Mo(c-C(CH2CH2)CHCHCHCH)* → Mo* + c-C(CH2CH2)CHCHCHCH* on Mo(110) by harmonic transition-state theory on r²SCAN+rVV10//rev-vdW-DF2 (remark: the same calculation in rev-vdW-DF2 missed its lab check on barriers; the barrier may be far too high, as the path may not begin at the reactant's lowest pose; DFT didn't follow the whole path) => log10 of the forward rate coefficient in s⁻¹ at 200 °C 1.4, log10 of the forward rate coefficient in s⁻¹ at 300 °C 3.5, log10 of the forward rate coefficient in s⁻¹ at 400 °C 4.9, log10 kb (s⁻¹ per site, unit coverages) at 300 °C 3.1
BHN(C(CH3)(NCH3))(CH3)* + H* formation from BH2N(C(CH3)(NCH3))(CH3)* on a (0001)-oriented Ru surface by harmonic transition-state theory on rev-vdW-DF2 (remark: this method missed its lab check on barriers) => log10 of the forward rate coefficient in s⁻¹ at 200 °C 12.3, log10 of the forward rate coefficient in s⁻¹ at 300 °C 12.5, log10 of the forward rate coefficient in s⁻¹ at 400 °C 12.7, log10 kb (s⁻¹ per site, unit coverages) at 300 °C 10.7, log10 of the reaction probability per gas-surface collision at 300 °C 0.0
Co(PF2)(PF3)* → Co(PF3)* + PF2* on Al/Co-terminated CoAl(110) by harmonic transition-state theory on r²SCAN+rVV10//rev-vdW-DF2 (remark: the same calculation in rev-vdW-DF2 missed its lab check on barriers; the energy of spin polarization is rev-vdW-DF2's; may be too high, as its change with spin is borrowed; an earlier saddle may be higher; the slab's lower magnetic state isn't used) => log10 of the forward rate coefficient in s⁻¹ at 200 °C 4.6, log10 of the forward rate coefficient in s⁻¹ at 300 °C 6.0, log10 of the forward rate coefficient in s⁻¹ at 400 °C 7.0, log10 kb (s⁻¹ per site, unit coverages) at 300 °C 5.2
reaction TiCp2* → Ti(cyclo[CCHCHCHCH])(Cp)* + H* on N/Ti-terminated TiN(100) by harmonic transition-state theory on optB88-vdW//rev-vdW-DF2 (remark: the same calculation in rev-vdW-DF2 missed its lab check on barriers) => log10 of the forward rate coefficient in s⁻¹ at 200 °C 5.7, log10 of the forward rate coefficient in s⁻¹ at 300 °C 7.0, log10 of the forward rate coefficient in s⁻¹ at 400 °C 7.8, log10 kb (s⁻¹ per site, unit coverages) at 300 °C 7.9
the reaction Al(N(CH3)2)2(CH3)* → Al(N(CH3)2)(CH3)* + N(CH3)2* on Al-terminated γ-TiAl(110) by harmonic transition-state theory on rev-vdW-DF2 (remark: this method missed its lab check on barriers) => log10 of the forward rate coefficient in s⁻¹ at 200 °C 5.4, log10 of the forward rate coefficient in s⁻¹ at 300 °C 6.8, log10 of the forward rate coefficient in s⁻¹ at 400 °C 7.8, log10 kb (s⁻¹ per site, unit coverages) at 300 °C 6.1, log10 of the reaction probability per gas-surface collision at 300 °C 0.0
the reaction SiH2I2* → SiH2I* + I* on Si-terminated TaSi2(10-12) by harmonic transition-state theory on rev-vdW-DF2 (remark: this method missed its lab check on barriers; it probably has a faster way to split) => log10 of the forward rate coefficient in s⁻¹ at 200 °C 11.1, log10 of the forward rate coefficient in s⁻¹ at 300 °C 11.2, log10 of the forward rate coefficient in s⁻¹ at 400 °C 11.3, log10 of the reaction probability per gas-surface collision at 300 °C 0.0
*MoO(NH2)Cl4 → *MoOCl4 + *NH2 on β-Mo2N(001) (Mo/N-terminated) by harmonic transition-state theory on optB88-vdW//rev-vdW-DF2 (remark: the same calculation in rev-vdW-DF2 missed its lab check on barriers; the barrier may be too low, as DFT didn't follow the whole path) => log10 of the forward rate coefficient in s⁻¹ at 200 °C 8.5, log10 of the forward rate coefficient in s⁻¹ at 300 °C 9.2, log10 of the forward rate coefficient in s⁻¹ at 400 °C 9.7, log10 kb (s⁻¹ per site, unit coverages) at 300 °C -6.5
step in which adsorbed TiI4 and adsorbed AlI2 react to give adsorbed AlI3 and adsorbed TiI3 on Al-terminated Al3Ti(110) by harmonic transition-state theory on optB88-vdW//rev-vdW-DF2 (remark: the same calculation in rev-vdW-DF2 missed its lab check on barriers; close to its periodic image, so may depend on the cell's size; further bonds break past the saddle) => base-10 logarithm of the per-site forward rate constant in s⁻¹ at 200 °C and unit coverages 9.9, base-10 logarithm of the per-site forward rate constant in s⁻¹ at 300 °C and unit coverages 10.4, base-10 logarithm of the per-site forward rate constant in s⁻¹ at 400 °C and unit coverages 10.7, log10 kb (s⁻¹ per site, unit coverages) at 300 °C 9.4
PtI2* dissociation to PtI* + I* on Si-terminated PtSi(011) (cell axes ordered b < a < c) by harmonic transition-state theory on r²SCAN+rVV10//rev-vdW-DF2 (remark: the same calculation in rev-vdW-DF2 missed its lab check on barriers) => log10 of the forward rate coefficient in s⁻¹ at 200 °C 10.2, log10 of the forward rate coefficient in s⁻¹ at 300 °C 10.6, log10 of the forward rate coefficient in s⁻¹ at 400 °C 10.9, log10 kb (s⁻¹ per site, unit coverages) at 300 °C 9.7
scission of chemisorbed SiIOH into adsorbed SiOH and adsorbed I on CsCl-type RuSi(110) with Ru/Si termination by harmonic transition-state theory on optB88-vdW//rev-vdW-DF2 (remark: the same calculation in rev-vdW-DF2 missed its lab check on barriers) => log10 of the forward rate coefficient in s⁻¹ at 200 °C 11.4, log10 of the forward rate coefficient in s⁻¹ at 300 °C 11.5, log10 of the forward rate coefficient in s⁻¹ at 400 °C 11.7, log10 kb (s⁻¹ per site, unit coverages) at 300 °C 8.5
dissociation step Al(L)Cl* → Al(L)* + Cl* (L = N,N'-dimethylacetamidinate) on the Al/Ni-terminated NiAl(110) slab, Me-amd: N,N'-dimethylacetamidinate by harmonic transition-state theory on r²SCAN+rVV10//rev-vdW-DF2 (remark: the same calculation in rev-vdW-DF2 missed its lab check on barriers) => log10 of the forward rate coefficient in s⁻¹ at 200 °C 8.3, log10 of the forward rate coefficient in s⁻¹ at 300 °C 9.3, log10 of the forward rate coefficient in s⁻¹ at 400 °C 10.0, log10 kb (s⁻¹ per site, unit coverages) at 300 °C 12.0
decomposition of surface-bound CHC(O)O to surface-bound CC(O)O and hydrogen adatom on Ir(211) by harmonic transition-state theory on optB88-vdW//rev-vdW-DF2 (remark: the same calculation in rev-vdW-DF2 missed its lab check on barriers; the saddle has no imaginary mode on a rigid slab; the saddle is mainly another motion than the bond's breaking) => log10 of the forward rate coefficient in s⁻¹ at 200 °C 4.5, log10 of the forward rate coefficient in s⁻¹ at 300 °C 6.1, log10 of the forward rate coefficient in s⁻¹ at 400 °C 7.1, log10 kb (s⁻¹ per site, unit coverages) at 300 °C 1.1
the reaction SiFI3* → SiFI2* + I* on Si-terminated hexagonal MoSi2(10-11) by harmonic transition-state theory on optB88-vdW//rev-vdW-DF2 (remark: the same calculation in rev-vdW-DF2 missed its lab check on barriers) => log10 of the forward rate coefficient in s⁻¹ at 200 °C 6.1, log10 of the forward rate coefficient in s⁻¹ at 300 °C 7.3, log10 of the forward rate coefficient in s⁻¹ at 400 °C 8.1, log10 of the reaction probability per gas-surface collision at 300 °C -3.3
the reaction O2* → 2 O* on W(110) by harmonic transition-state theory on RPBE//rev-vdW-DF2 (remark: it probably has a faster way to split; the saddle is mainly another motion than the bond's breaking) => log10 of the forward rate coefficient in s⁻¹ at 200 °C 10.6, log10 of the forward rate coefficient in s⁻¹ at 300 °C 10.9, log10 of the forward rate coefficient in s⁻¹ at 400 °C 11.2, log10 kb (s⁻¹ per site, unit coverages) at 300 °C -44.3, log10 of the reaction probability per gas-surface collision at 300 °C 0.0
elementary step N2H4* + Cl* → NH2NH* + HCl* on Rh(111) by harmonic transition-state theory on rev-vdW-DF2 (remark: this method missed its lab check on barriers) => base-10 logarithm of the per-site forward rate constant in s⁻¹ at 200 °C and unit coverages -1.4, base-10 logarithm of the per-site forward rate constant in s⁻¹ at 300 °C and unit coverages 1.1, base-10 logarithm of the per-site forward rate constant in s⁻¹ at 400 °C and unit coverages 2.9, log10 kb (s⁻¹ per site, unit coverages) at 300 °C 8.6
dissociation of adsorbed cyclo[C(CH2CH3)(SiH)CHCHCHCH] into adsorbed EtCp and SiH on the Ni/Si-terminated (111) surface of NiSi by harmonic transition-state theory on optB88-vdW//rev-vdW-DF2 (remark: the same calculation in rev-vdW-DF2 missed its lab check on barriers; the surface itself rearranges) => log10 of the forward rate coefficient in s⁻¹ at 200 °C 7.4, log10 of the forward rate coefficient in s⁻¹ at 300 °C 8.5, log10 of the forward rate coefficient in s⁻¹ at 400 °C 9.2
loss of one H atom from adsorbed C2H5 to the Al/Rh-terminated RhAl(110) surface, leaving C2H4* and H* by harmonic transition-state theory on RPBE//rev-vdW-DF2 => log10 of the forward rate coefficient in s⁻¹ at 200 °C 6.6, log10 of the forward rate coefficient in s⁻¹ at 300 °C 7.6, log10 of the forward rate coefficient in s⁻¹ at 400 °C 8.3, log10 kb (s⁻¹ per site, unit coverages) at 300 °C 4.1
the reaction SiHI* → SiH* + I* on Si-terminated NbSi2(10-12) by harmonic transition-state theory on rev-vdW-DF2 (remark: this method missed its lab check on barriers; the saddle is mainly another motion than the bond's breaking) => log10 of the forward rate coefficient in s⁻¹ at 200 °C 6.9, log10 of the forward rate coefficient in s⁻¹ at 300 °C 7.9, log10 of the forward rate coefficient in s⁻¹ at 400 °C 8.6, log10 kb (s⁻¹ per site, unit coverages) at 300 °C 1.8
scission of surface-bound CH3C(C)(CH2)NH2 into surface-bound CH3C(C)NH2 and CH2 on Co(0001) by harmonic transition-state theory on r²SCAN+rVV10//rev-vdW-DF2 (remark: the same calculation in rev-vdW-DF2 missed its lab check on barriers) => log10 of the forward rate coefficient in s⁻¹ at 200 °C 8.9, log10 of the forward rate coefficient in s⁻¹ at 300 °C 9.7, log10 of the forward rate coefficient in s⁻¹ at 400 °C 10.2, log10 kb (s⁻¹ per site, unit coverages) at 300 °C 7.9
bond scission step SiCl3OCH(CH2N(CH3)2)(CH3)* → SiCl2OCH(CH2N(CH3)2)(CH3)* + Cl* on the Si termination of NiSi2(111) by harmonic transition-state theory on RPBE//rev-vdW-DF2 (remark: the reactant is unbound in this method, so this means little) => log10 of the forward rate coefficient in s⁻¹ at 200 °C 0.2, log10 of the forward rate coefficient in s⁻¹ at 300 °C 2.3, log10 of the forward rate coefficient in s⁻¹ at 400 °C 3.8
loss of one O atom from adsorbed HCHO to the Co/Si-terminated CoSi(100) surface, leaving CH2* and O* by harmonic transition-state theory on RPBE//rev-vdW-DF2 => log10 of the forward rate coefficient in s⁻¹ at 200 °C 7.1, log10 of the forward rate coefficient in s⁻¹ at 300 °C 8.1, log10 of the forward rate coefficient in s⁻¹ at 400 °C 8.9, log10 kb (s⁻¹ per site, unit coverages) at 300 °C 4.7, log10 of the reaction probability per gas-surface collision at 300 °C -2.4
chlorine abstraction from adsorbed Al(CH3CH(CH2)CH3)2Cl by the aluminum/iridium-terminated (110) face of IrAl to leave Al(CH3CH(CH2)CH3)2 and Cl on the surface by harmonic transition-state theory on r²SCAN+rVV10//rev-vdW-DF2 (remark: the same calculation in rev-vdW-DF2 missed its lab check on barriers; an adsorbate has partly split; the saddle has no imaginary mode on a rigid slab; the saddle is mainly another motion than the bond's breaking) => log10 of the forward rate coefficient in s⁻¹ at 200 °C 11.1, log10 of the forward rate coefficient in s⁻¹ at 300 °C 11.3, log10 of the forward rate coefficient in s⁻¹ at 400 °C 11.5
the reaction Ta((CH3)3CNH)(NH2)* → Ta((CH3)3CNH)(NH)* + H* on N-terminated ε-TaN(10-11) by harmonic transition-state theory on optB88-vdW//rev-vdW-DF2 (remark: the same calculation in rev-vdW-DF2 missed its lab check on barriers) => log10 of the forward rate coefficient in s⁻¹ at 200 °C 4.4, log10 of the forward rate coefficient in s⁻¹ at 300 °C 6.0, log10 of the forward rate coefficient in s⁻¹ at 400 °C 7.3, log10 kb (s⁻¹ per site, unit coverages) at 300 °C -4.0
the reaction Al(C2H5)3Br* + TaBr4* → Al(C2H5)2Br* + Ta(C2H5)Br4* on Al-terminated Al3Ta(110) by harmonic transition-state theory on rev-vdW-DF2 (remark: this method missed its lab check on barriers; the barrier may be too low, as DFT didn't follow the whole path) => base-10 logarithm of the per-site forward rate constant in s⁻¹ at 200 °C and unit coverages -7.9, base-10 logarithm of the per-site forward rate constant in s⁻¹ at 300 °C and unit coverages -4.3, base-10 logarithm of the per-site forward rate constant in s⁻¹ at 400 °C and unit coverages -1.9, log10 kb (s⁻¹ per site, unit coverages) at 300 °C 0.5